DFT results

NH$_2$/NH$_3$-terminated AlN(0001), with NH$_2$ on 3/4 and NH$_3$ on 1/4 of the topmost Al atoms, reaction N-H* + Ru(C6H6)(chd) → N-Ru(C6H6)(chd·H)* (Ru(C6H6)(chd) = (benzene)(1,3-cyclohexadiene)ruthenium), surface cell area 1.00 nm²; optB88-vdW//r2SCAN+rVV10 (remark: not checked against measurements; includes a surface proton's move; the polar slab has an unscreened field); reaction energy (from the separated reactants to the adsorbed products, with the surface annealed): 0.44 eV
the gas-phase reaction Si(OCH3)3(CH2CH2CH3) + Si(CH3)(OSiH3)3 → Si(CH3)(OCH3)2(CH2CH2CH3) + Si(OCH3)(OSiH3)3, second reactant: a molecular model of a methyl; surface modeled: a low-k organosilicate; ωB97X-D3(BJ); activation entropy at 298 K and 1 bar (from separated reactants, singlet path): -268.0 J/(mol K); zero-point contribution to the activation enthalpy (from separated reactants, singlet path): 11.8 kJ/mol
Ga adatom on free-standing 1L 1H-MoS$_2$ with a MoS6 nanopore (one Mo and all six S bonded to it absent), adatom at its adsorption site, supercell with 74 sheet atoms; r2SCAN+rVV10; highest filled level relative to the vacuum (on the atom's side): -5.90 eV; lowest empty level relative to the vacuum (on the atom's side): -5.50 eV
isolated neutral H–Ni atom pair, lowest unrestricted SCF solution located; scalar-relativistic r2SCAN; net number of unpaired spins (0.6 Å apart): 1; net number of unpaired spins (0.7 Å apart): 1; net number of unpaired spins (0.8 Å apart): 1; net number of unpaired spins (0.9 Å apart): 1; net number of unpaired spins (1 Å apart): 1; net number of unpaired spins (1.1 Å apart): 1
one Nb atom on free-standing graphene with a divacancy whose 4 rim atoms each carry one H; rev-vdW-DF2 on r2SCAN+rVV10 geometries (remark: the same calculation in r2SCAN+rVV10 missed its lab check; a lower state that displaces an atom of the sheet isn't counted); binding energy (at its deepest site, against the free atom, positive if bound): 3.44 eV; energy relative to an adatom on the pristine sheet (at its deepest site): -1.97 eV
clean platinum (111) surface, reaction [C4H9S]* + Ru(tmm)(CO)3 → [C4H9S]Ru(tmm)(CO)2* + CO (Ru(tmm)(CO)3 = tricarbonyl(trimethylenemethane)ruthenium) at a full inhibitor layer of butanethiol (bound by BuSH → C4H9S* + ½ H2; 5.4 per nm²), less one molecule per cell,, surface cell area 1.67 nm²; optB88-vdW//r2SCAN+rVV10 (remark: not checked against measurements); reaction energy (from the separated reactants to the separated products): 1.59 eV
the reaction IrO(CH2CHCHCH2)* → IrO* + CH2CHCHCH2* on Ir(211); RPBE//rev-vdW-DF2 (remark: this method puts whole depositions too far uphill); reaction energy (each species adsorbed separately): -1.03 eV
α-cristobalite SiO$_2$(101) slab bearing 4.9 NH$_2$ per square nanometer of surface, band of the twist of NH2 bonded to Hf and Si (the higher in wavenumber of 2 such; one mode per cell) at the reacting site after the step N-H* + HfCl4 → N-HfCl3* + HCl, 1.6 nm² surface cell; DFT (PBEsol) (remark: such values missed their lab check in r2SCAN+rVV10; one of several forms of this termination; the product may have lower forms); harmonic wavenumber: 981 cm-1
isolated neutral Sr–Lu atom pair, lowest-energy state found, ratio of the interatomic potential to the unscreened nuclear repulsion; scalar-relativistic r2SCAN (remark: not checked against measurements); screening function (1.4 Å apart): 0.00155; screening function (1.5 Å apart): 0.00114; screening function (1.6 Å apart): 0.000841; screening function (1.8 Å apart): 0.000463; screening function (2 Å apart): 0.000264; screening function (2.2 Å apart): 0.000145
the reaction CH3CH2CHC* → CH3CHCHC* + H* on Al-terminated RuAl(100); harmonic transition-state theory on r2SCAN+rVV10//rev-vdW-DF2 (remark: the same calculation in rev-vdW-DF2 missed its lab check on barriers); log10 of the forward rate constant in s⁻¹ (200 °C): 0.0; log10 of the forward rate constant in s⁻¹ (300 °C): 2.2; log10 of the forward rate constant in s⁻¹ (400 °C): 3.8; log10 of the backward rate constant in s⁻¹ (300 °C, per site at unit coverages): 3.0
Si(110) surface with each topmost Si atom capped by one hydrogen atom, reaction Si-H* + BCl3 → Si-Cl* + BHCl2, surface cell area 1.25 nm²; rev-vdW-DF2//r2SCAN+rVV10 (remark: not checked against measurements); reaction energy (from the separated reactants to the adsorbed products): -0.41 eV; reaction energy (from the separated reactants to the separated products): -0.21 eV; desorption energy of the gaseous product: 0.21 eV
bare β-Si3N4(0001), reaction InMe3 → InMe2* + Me* (dissociative adsorption), cell area 1.50 nm²; rev-vdW-DF2//r2SCAN+rVV10 (remark: not checked against measurements; other bonds change too); reaction energy (from the separated reactants to the product): -5.61 eV